Simulation summary

A neutral Y vacancy in rock-salt YN (space group Fm-3m) (Y-rich) was studied in r²SCAN, where its energy of formation equals 8.67 eV.
Within r²SCAN, a neutral O vacancy in Sr4CaO5 (space group I4/m) (site 2b at 0 0 0.5, O-rich) is found to have an energy of formation of 6.90 eV.
Within r²SCAN, a neutral Cu vacancy in tetragonal InCuGeS4 (space group I-4) (Cu-rich) is found to have an energy of formation of 1.22 eV.
Within r²SCAN, a neutral Mn vacancy in ZrMnSi (space group Pnma) (Mn-rich) is found to have an energy of formation of 2.32 eV.